Simulation summary

crystal, space group, case, method, remark, result
gas-phase reaction ReCp(CO)2(OH2) → ReCp(CO)2 + H2O, -, -, a collision-limit estimate on CCSD(T)//PBE0-D3(BJ), not checked against measurements, log10 of an upper bound on the high-pressure rate constant in s⁻¹ (200 °C) 6.6; log10 of an upper bound on the high-pressure rate constant in s⁻¹ (300 °C) 8.5; log10 of an upper bound on the high-pressure rate constant in s⁻¹ (400 °C) 9.7
reaction CuCl* + BH2* → Cu* + BH2Cl* on Cu(111), -, -, rev-vdW-DF2, "the saddle is only one stage's, and another may be higher; DFT didn't follow the whole path", Cu-Cl distance in the transition state (breaking bond) 2.22 Å; Cl-B distance in the transition state (forming bond) 2.64 Å; magnitude of the transition state's imaginary frequency (rigid slab) 66 cm-1; net Bader charge on the adsorbate in the transition state -0.36 e; zero-point correction to the forward barrier 0.01 eV
clean ruthenium (0001) surface, -, "ordered monolayer of the thiol C2H6S (R-SH → RS* + ½ H2, R = ethyl), 4.54 × 10¹⁴ molecules/cm², 2 per cell", r2SCAN+rVV10 on rev-vdW-DF2 geometries, this kind of calculation missed its lab check; such changes were mostly too negative, change in work function on coating -2.40 eV
ZnCl* + H* → Zn* + HCl* on the Rh(111) surface, -, -, harmonic transition-state theory on rev-vdW-DF2, "this method missed its lab check on barriers; no saddle, and the path may rise further", "log10 of the forward rate constant in s⁻¹ (200 °C, per site at unit coverages) 0.0; log10 of the forward rate constant in s⁻¹ (300 °C, per site at unit coverages) 2.4; log10 of the forward rate constant in s⁻¹ (400 °C, per site at unit coverages) 4.1; log10 of the backward rate constant in s⁻¹ (300 °C, per site at unit coverages) 12.7"
diamond cubic Si, Fd-3m, "Al on Si's site next to Pt on Si's site, charge 0, spin 1/2, about C1 symmetry, nucleus: Al with 3 Si at 2.43 to 2.45 Å and 1 Pt at 2.44 Å, part of the defect, 3.86 Å from the atom with the most spin", PBEsol on HSE06 geometries, the isotropic part lacks core polarization, isotropic ²⁷Al hyperfine coupling a -6.54 MHz; axial ²⁷Al hyperfine coupling b (A∥ = a + 2b) -0.90 MHz
TiN(111) with a complete O monolayer at the would-be N positions and 1/3 ML of H bound to O, -, surface Ti atom (bonded to 3 O and 3 N; 1.1 Å below the surface's top heavy atom; one of 12 alike), RPBE ΔSCF on r2SCAN+rVV10 geometries, "its lab check passed, but had no case like this; an idealized termination", core-level Ti 2p3/2 binding-energy shift (relative to the substrate's own line) 0.28 eV
am-InGaZnO4, -, "In atom (bonded to 5 O at 2.08 to 2.27 Å), defect-free, melt-quenched sample 3", LAK on r2SCAN geometries, "such values missed their lab check, which had only other elements; a learned potential made the glass", quadrupole coupling C_Q of ¹¹⁵In -160 MHz
reaction in water in which peracetic acid oxidizes the Si–Si bond of SiHF2–SiH3 (a molecular model of silicon), -, "3 additional explicit water molecules, 1 M etchant, stepwise oxidation", r2SCAN-D4/SMD//B3LYP-D4, "this method missed its lab check; in ωB97M-V/SMD it lies below a neighboring minimum, so is no barrier from that side", "Gibbs energy of the first transition state relative to the separated reactants (Si-O forms and H transfer, 25 °C) 20.4 kJ/mol"
amorphous indium gallium zinc oxide with an atomic ratio of In:Ga:Zn = 2:2:1, -, "O atom (bonded to 2 In, 1 Ga and 1 Zn; to 1 In, 1 Ga and 2 Zn without the defect; 3.31 Å from the defect) at interstitial H (charge -1; as a hydroxyl; nearest metals Zn at 2.5 Å, In at 2.6 Å, In at 2.6 Å, Zn at 2.9 Å and Ga at 3.0 Å)", LAK on r2SCAN geometries, "such values missed their lab check; a learned potential made the glass; metals trap two of the electrons, and in HSE06 such forms are almost never as stable as charge +1; includes a lasting rearrangement of the glass", quadrupole coupling C_Q of ¹⁷O -2.86 MHz
one Re atom on defect-free freestanding single-layer 1T-HfS2, -, at the highest point of the minimum-energy path through the sheet, r2SCAN+rVV10, -, deformation energy of the sheet 4.96 eV
copper dialuminide (CuAl2), No. 140, F_i defect, r2SCAN + defect scattering theory, not checked against measurements, residual resistivity in the dilute limit (averaged over directions) 4.62 μΩ cm per at.%; residual resistivity in the dilute limit (along a) 4.84 μΩ cm per at.%; residual resistivity in the dilute limit (along c) 4.18 μΩ cm per at.%
"substitutionally doped 2H-WS2 (P63/mmc, Br on S, site fraction 6.25%, N_Br = 2.3×10²¹ cm⁻³)", -, "bulk layered material, ordered neutral dopants, lattice constants fixed at pristine r2SCAN+rVV10 values, SOC neglected", HSE06 on r2SCAN+rVV10 geometries, not checked against measurements, shift on doping of the fourth-lowest level into which the conduction band edge splits 0.601 eV; spectral weight of the fourth-lowest level into which the conduction band edge splits 7 %
gaseous GeOF⁺, -, "singlet, cation of: fluorooxogermanium", ωB97X-D3(BJ), -, harmonic wavenumber (mode 1 of 4 in ascending order) 181 cm-1; harmonic wavenumber (mode 2 of 4 in ascending order) 183 cm-1; harmonic wavenumber (mode 3 of 4 in ascending order) 823 cm-1; harmonic wavenumber (mode 4 of 4 in ascending order) 1090 cm-1
"wz-AlN with La on 8.33% of all cation sites, ordered into alternate cation layers along c", -, "no external stress, supercell composition Al44La4N48, one polar domain", r²SCAN, not checked against measurements, "piezoelectric constant e33 1.22 C/m²; piezoelectric constant e31 -0.52 C/m²; piezoelectric constant e15 -0.47 C/m²; piezoelectric constant e31,f of a clamped film -0.86 C/m²"
amorphous Si2N2O, -, "one Ar atom, at one cell's bottleneck, in a ring of 6 Si, 5 N and 1 O atoms, centred 1.56 Å from the nearest atom of the undisturbed glass, closest contact Ar to O 2.23 Å", r2SCAN+rVV10, not checked against measurements; a learned potential made the glass, "barrier to permeation (highest point of the easiest path through the glass, relative to the free gas) 6.14 eV; zero-point correction to the barrier to permeation 0.04 eV"
gas-phase dissociative ionization e⁻ + ZnH(SMe) → ZnH⁺ + SMe + 2 e⁻, -, -, CCSD(T)//ωB97X-D3(BJ), not checked against measurements, thermochemical threshold energy at 0 K 11.27 eV